[PBEsol] hydroxylated α-cristobalite SiO2(101) (single silanols, 4.9 OH/nm²), band of the Hf-O stretch of OH bonded to Hf (mixed with the bend of OH bonded to Hf; the higher in wavenumber of 2 such; one mode per cell) at the reacting site before the step Hf-O-H* + HfCl4 → Hf-O-HfCl3* + HCl (earlier: HfCl4 binds at O-H and loses Cl as HCl, then H2O replaces the grafted group's Cl with OH, releasing HCl (three times)), simulation cell of 1.6 nm² (remark: not checked against measurements; less sure, as it couples to atoms that were held): I_IR per cell (E ⊥ surface) = 0.9 km/mol
[rev-vdW-DF2] Si(110) slab with H atoms on the remaining surface sites, band of the Si-H stretch of SiH bonded to three Si (2 modes per cell) at the reacting site after the step SnH4(g) → SnH3* + H* (at two bonded surface atoms (bare Si and bare Si)), simulation cell of 1.3 nm² (remark: not checked against measurements; the product may have lower forms): I_IR per cell (E ⊥ surface) = 14 km/mol
[r2SCAN+rVV10] amorphous InGaZnO4 with 6.9 OH/nm², band of the antisymmetric deformation of SiH3 bonded to O (the lower in wavenumber of 2 such; one mode per cell) at the reacting site after the step O-H* + SiH3(NiPr2) → O-SiH3* + HNiPr2, simulation cell of 1.2 nm² (remark: not checked against measurements; one small patch, and a learned potential made the glass; the product may have lower forms): I_IR per cell (E ⊥ surface) = 1.5 km/mol
[rev-vdW-DF2] clean Ir(111), band of the C-C stretch of CH bonded to two C and Ir (mixed with the bend of CH bonded to two C and Ir; the highest in wavenumber of 3 such; one mode per cell) at the reacting site after the step RuCp2 → Ru(C5H5)* + C5H5*, simulation cell of 1.0 nm² (remark: not checked against measurements; the product may have lower forms): I_IR per cell (E ⊥ surface) = 0.3 km/mol
[PBEsol] AlN(10-10), with one NH2 on each top Al and one H on each top N, band of the wag of NH2 bonded to Al (mixed with the torsion of NH2 bonded to Al; 5 modes per cell) at the reacting site before the step N-H* + HfCl4 → N-HfCl3* + HCl, 0.9 nm² cell (remark: not checked against measurements; rough, from few k-points): IR band intensity per simulation cell (sum over both field directions parallel to the surface) = 99 km/mol
[r2SCAN+rVV10] β-Si3N4(0001) (NH2: 6.0 nm⁻², NH: 6.0 nm⁻²), band of the scissor of NH2 bonded to Si (one mode per cell) at the reacting site before the step N-H* + SiHCl3 → N-SiHCl2* + HCl, simulation cell of 1.5 nm² (remark: not checked against measurements): I_IR per cell (E ⊥ surface) = 30 km/mol
[r2SCAN+rVV10] clean Ru(0001), band of the skeletal bend at CH bonded to two C and Ru (the 3rd highest in wavenumber of 3 such; 3 modes per cell) at the reacting site after the step RuCp2 → Ru(C5H5)* + C5H5*, simulation cell of 1.0 nm² (remark: not checked against measurements; the product may have lower forms): I_IR per cell (E ⊥ surface) = 0.0 km/mol
[rev-vdW-DF2] clean Mo(110), band of the C-H stretch of CH3 bonded to C (the lower in wavenumber of 2 such; one mode per cell) at the reacting site before the step Et* + H* → C2H6 (earlier: C2H6 dissociates at a bond to H), simulation cell of 1.1 nm² (remark: not checked against measurements): I_IR per cell (E ⊥ surface) = 7.6 km/mol
[rev-vdW-DF2] hydroxylated α-Al2O3(0001) with a bridging OH density of 15.3 nm⁻², band of the symmetric Hf-O stretch of OH bonded to Hf (mixed with the bend of OH bonded to Hf; antisymmetric Al-O stretch of OH bonded to two Al; one mode per cell) at the reacting site after the step O-H* + O-Hf(OH)3* → (O)2Hf(OH)2* + H2O (earlier: HfCl4 binds at O-H and loses Cl as HCl, then H2O replaces the grafted group's Cl with OH, releasing HCl (three times)), simulation cell of 1.4 nm² (remark: not checked against measurements; the product may have lower forms; less sure, as it couples to atoms that were held): I_IR per cell (E ⊥ surface) = 140 km/mol
[PBEsol] hydroxylated m-HfO2(-111) with 2.3 terminal and 2.3 bridging OH groups per nm², band of the symmetric Ru-C stretch of CH bonded to two C and Ru (one mode per cell) at the reacting site after the step O-H* + RuCp2 → O-Ru(C5H5)* + CpH, simulation cell of 1.3 nm² (remark: not checked against measurements; the product may have lower forms): I_IR per cell (E ⊥ surface) = 2.5 km/mol